Computed values

* K$_{3}$La$_{3}$S$_{4}$Te$_{2}$ (R-3m): HSE06 hybrid DFT computed E$_{g}$^dir 2.35 eV
* tetragonal zircon bismuth vanadate: r2SCAN meta-GGA rigidity modulus 37.9 GPa, Young's modulus of elasticity 103 GPa
* cubic lithium bismuthide: DFT (PBE) computed energy band gap 0.37 eV; vs measured: band gap = 0.7 eV (thermal gap)
* O$_{4}$ThZr (C2/c): HSE06 hybrid DFT computed E$_{g}$^dir 6.21 eV, D$_{calc}$ 7.93 g cm⁻³, energy relative to competing phases 43 meV atom⁻¹
* BaO$_{6}$Ru$_{2}$ (P-31m): DFT (PBE) ΔE$_{f}$ -1.49 eV/atom
* Ba$_{2}$Nb$_{2}$O$_{8}$Sr (R-3m): r2SCAN meta-GGA V/N 17.0 Å3/atom
* rock-salt cesium hydride: r2SCAN+rVV10 net spin moment 0.00 μB per atom
* BeTa$_{2}$ (I4/mcm): DFT (PBE) net spin moment 0.00 μB per atom
* GdScAu2 (Fm-3m): r2SCAN meta-GGA D$_{calc}$ 11.43 g cm⁻³, energy relative to competing phases 64 meV atom⁻¹, cohesive energy per atom 4.53 eV/atom, D(E$_{F}$) 0.54 per eV per atom
* Ta$_{6}$Zn$_{17}$ (P4/mmm), nonmagnetic calculation: r2SCAN meta-GGA computed energy band gap 0.00 eV
* CsIO4 (I41/a): r2SCAN meta-GGA computed energy band gap 3.43 eV
* AuKTe$_{2}$ (C2/m): HSEsol net spin moment 0.00 μB per atom
* GdOs$_{2}$Si$_{2}$ (I4/mmm): r2SCAN meta-GGA net spin moment 1.44 μB per atom
* BaHgGeS4 (Ama2): r2SCAN+rVV10 ΔE$_{f}$ -1.04 eV/atom
* Fe$_{2}$Ni$_{3}$S$_{2}$ (R-3m): DFT (PBEsol) D$_{calc}$ 6.61 g cm⁻³, D(E$_{F}$) 1.06 per eV per atom
* ITeY (C2/m), gap: HSE06, wavelength: 589, thickness: 500: r2SCAN+D4 computed Kane parameter E$_{p}$ for the transition across the lowest direct bandgap 0.04 eV
* HfMoO$_{7}$Se (P1): r2SCAN+D4, averaged at 300 K avg. m$_{h}$* 4.83 m0
* Ni$_{2}$Si$_{2}$TaZr (P-62m): r2SCAN meta-GGA ΔE$_{f}$ -0.73 eV/atom
* cubic RbNiF3 (Pm-3m): spin-polarised G0W0@HSE06 height of the lowest empty d state above the conduction band bottom from one-shot GW on top of HSE06 0.00 eV
* double perovskite Ba$_{2}$IrLuO$_{6}$: r2SCAN meta-GGA energy released on CO$_{2}$ uptake 1.50 eV per molecule, CO$_{2}$ mass uptake (step 1) 7.5 %
* silica (I-43m): r2SCAN meta-GGA compression modulus 20 GPa; vs measured: SiO2 (amorphous, fused quartz): bulk modulus = 36.4 GPa (ultrasonic)
* bismuth cobaltite (Pbcm): r2SCAN+U energy by which FM order is favored over the best competing order -154 meV per magnetic atom
* FeSiZr (Pnma): r2SCAN meta-GGA D$_{calc}$ 6.29 g cm⁻³, energy relative to competing phases -41 meV atom⁻¹, cohesive energy per atom 5.71 eV/atom, D(E$_{F}$) 0.25 per eV per atom
* Mg3W2B10 (Cmmm): DFT (PBE) D$_{calc}$ 6.76 g cm⁻³, cohesive energy per atom 5.80 eV/atom, D(E$_{F}$) 0.20 per eV per atom